First-principles data

reaction SiH3CH3* → CH3* + SiH3* on Co/Si-terminated CoSi(100) precovered with 3.2 Me-amd per nm², 1.56 nm² cell, Me-amd: N,N'-dimethylacetamidinate by rev-vdW-DF2 (remark: this method missed its lab check on clean surfaces' barriers; it may split as it lands; the layer has a lower arrangement that the search missed) → activation barrier relative to the adsorbed reactant 1.34 eV
amorphous In-Zn oxide (In:Zn = 1:5), O atom (bonded to 4 Zn; 3.47 Å from the defect) at interstitial H (charge -1; as H on metal; nearest metals Zn at 1.7 Å, Zn at 1.7 Å, Zn at 1.9 Å, Zn at 3.1 Å and Zn at 3.2 Å) by LAK on r2SCAN geometries (remark: such values missed their lab check; a learned potential made the glass; usually not the lowest form at this charge) → ¹⁷O QCC (C_Q) 2.05 MHz
InAl₃P₄ in P-43m, Mnᵢ, an ordered alloy, in the growth that favours it most, with chemical potentials relative to the elements of -0.58 eV for Mn by r2SCAN with HSE06 band edges (remark: a lower state may be missing; not checked against measurements) → formation energy in the +2 charge state with the Fermi level at the valence band maximum -0.67 eV, formation energy in the +1 charge state with the Fermi level at the valence band maximum 0.86 eV, formation energy in the 0 charge state with the Fermi level at the valence band maximum 2.85 eV, formation energy in the -1 charge state with the Fermi level at the valence band maximum 5.49 eV, defect formation energy at mid-gap 1.73 eV
Q³ α-cristobalite SiO₂(101) surface (4.9 SiOH nm⁻²), band of the O-H stretch of weakly hydrogen-bonded OH bonded to Si (2 modes per cell) at the reacting site before the step O-HfCl3* + H2O2 → O-HfCl2(OOH)* + HCl (earlier: HfCl4 binds at O-H and loses Cl as HCl), 1.6 nm² cell by r2SCAN+rVV10 (remark: not checked against measurements) → IIR per cell (E ⊥ surface) 80 km/mol
OOH on Ru(0001) in the presence of preadsorbed EtCp (1.9 ligands/nm²), 1.59 nm² cell by optB88-vdW//rev-vdW-DF2 (remark: the same calculation in rev-vdW-DF2 missed its lab check on clean surfaces; an adsorbed state may be short-lived; a bond is so stretched that an adsorbate may be little more than its pieces; includes a transfer of charge that depends on the cell, and is probably overstated; the clean surface's cell may differ in width) → ΔΔE_ads vs. clean surface (positive = weaker binding) 0.01 eV
hexagonal La₂O₃ in P-3m1, Ti_La, net spin 0 μB at charge +1 and 1 μB at charge 0 by HISS (remark: such barriers missed their lab check, and real ones can be far lower) → classical barrier for electron capture at charge state +1 (configuration-coordinate diagram) 0.00 eV, activation barrier for capture of an electron at charge +1, Marcus model 0.00 eV
InAl3As4 in P-43m, Ni on Al's site, an ordered alloy by r2SCAN meta-GGA → Q_Bader(Ni), q = 0 0.41 e, Q_Bader(Ni), q = -1 0.42 e, Q_Bader(Ni), q = -2 0.23 e
amorphous phase of InGaZnO₄, one Ar atom, at one cell's bottleneck, in a ring of 1 Ga, 2 In, 2 Zn and 5 O atoms, centred 1.79 Å from the nearest atom of the undisturbed glass, closest contact Ar to In 2.54 Å by PBE0-D3(BJ) on r2SCAN+rVV10 geometries (remark: not checked against measurements; a learned potential made the glass; bonds of the glass change; one of the path's saddles is unconfirmed, so the barrier may be too low; a lower path may be missing) → permeation activation energy EP (maximum along the most favorable pathway through the glass, measured from the free gas) 4.24 eV, activation energy for diffusion, from the most stable site to the top of the easiest path through the glass 2.85 eV
Mo(110) without adsorbates, one impact of a neutral 75 eV Ar atom, incident along the normal, aimed at a point 0.1 Å from the middle of the widest gap between the top atoms, on a line that passes 1.56 Å from Mo at the top and 1.72 Å from Mo at the top, slab at 0 K by RPBE on r2SCAN geometries (remark: not checked against measurements; an atom ended towards the impact's periodic image; a longer run might end differently; not converged with the k-mesh; one trajectory, not a mean) → total-energy difference, final state (relaxed slab, departed species at rest) minus initial state (undisturbed slab, free projectile) 2.79 eV
bare Ir(111), band of the symmetric C-H stretch of CH3 bonded to Si (3 modes per cell) at the reacting site after the step SiHMe3 → SiMe3* + H*, 1.0 nm² cell by r2SCAN+rVV10 (remark: such values missed their lab check in r2SCAN+rVV10; the product may have lower forms) → intensity-weighted band centre (harmonic) 2979 cm^-1, Morse-estimated fundamental ν01 2848 cm^-1, harmonic wavenumber with deuterium substituted for hydrogen 2139 cm^-1
monoclinic ZrO₂, (Ge_Zr + Hf_Zr) complex, charge -1, spin 1/2, about C1 symmetry, nucleus: O with 1 Ge at 1.84 Å, 1 Zr at 2.07 Å and 1 Hf at 2.15 Å, 1.84 Å from the atom with the most spin by PBEsol on HSE06 geometries (remark: this charge is never the stable one) → a_iso(¹⁷O) -43.4 MHz, anisotropic part b of the ¹⁷O hyperfine interaction (A∥ = a_iso + 2b) -12.8 MHz, ¹⁷O quadrupolar coupling constant CQ -3.59 MHz, Voronoi spin population of the atom 0.079 electrons
Si(100)-(2×1) passivated with one H per dimer atom (two per dimer), etch step I(g) → I (on its neighbour Si), with the surface's Si-Si (the named bond) parted, and Si-H formed (the first reaction of I• near the Si-Si dimer bond of (*Si)2(*SiH)SiI), 1.18 nm² cell by rev-vdW-DF2//r2SCAN+rVV10 (remark: r2SCAN+rVV10 missed its lab check on barriers; a barrierless path may exist; another bond may react more easily; semilocal DFT tends to lower or remove radicals' barriers; the etchant has already bound at the start; the saddle may be that of another motion; without the halogen atom's spin-orbit coupling) → transition state energy with respect to the separated reactants -0.66 eV